| Formula | Symmetry | Functional | Result |
|---|---|---|---|
| AlB5N6 | R3 | PET-OMAD-S (machine-learned potential) | enthalpy of formation -1.22 eV atom⁻¹ |
| cubic Y$_{3}$NiAl$_{4}$ | Im$\bar{3}$m, cubic | DFT (r2SCAN) | DOS near E$_{F}$ (about ±0.4 eV) 0.737 states/eV per atom |
| tetragonal Cu$_{3}$Te$_{2}$ | P4mm, tetragonal | DFT-PBEsol | DOS near E$_{F}$ (about ±0.2 eV) 0.384 states/eV per atom; polarization-averaged intraband plasma energy 4.034 eV; ħω_p,ab 4.346 eV; intraband plasma frequency ω$_{p}$ (E ∥ c) 3.322 eV; orientation-averaged ρλ product 18.78 10⁻¹⁶ Ω m²; basal-plane resistivity scaling figure of merit (ρ$_{0λ}$) 16.89 10⁻¹⁶ Ω m² |
| rhombohedral LaScAsTe | R3m, rhombohedral | DFT-PBEsol | C13 52.40 GPa; C33 132.5 GPa; C44 58.70 GPa; polarization-averaged intraband plasma energy 2.766 eV; ħω_p,ab 3.175 eV; intraband plasma frequency ω$_{p}$ (E ∥ c) 1.669 eV |
| monoclinic Sr$_{3}$CaCl$_{4}$Br$_{4}$ | Cm, monoclinic | SevenNet-l3i5 (machine-learned potential) | modulus of rigidity (Hill average) 8.81 GPa; E$_{Hill}$ 22.96 GPa; highest phonon frequency at q = 0 for the cell used in the calculation 200.1 cm-1; formation energy referenced to the P21/m phases of SrClBr and CaClBr 2.842 meV atom⁻¹; Poisson's ratio from the Hill-averaged bulk and shear moduli 0.303; polycrystalline P-wave velocity 3.121 km/s |
| tetragonal MgSc$_{2}$Zr | P4/mmm, tetragonal | DFT (r2SCAN) | DOS near E$_{F}$ (about ±0.2 eV) 1.012 states/eV per atom; ⟨v$_{F}$⟩ 2.462 10⁵ m/s |
| Y3Sc3AuSi2 | P-62m | vdW-DF3-opt2 | enthalpy of formation -0.64 eV atom⁻¹ |
| In2Au4PBi | I4/mmm | DFT-PBEsol | lowest zone-center optical phonon frequency (negative if imaginary) -29.61 cm-1 |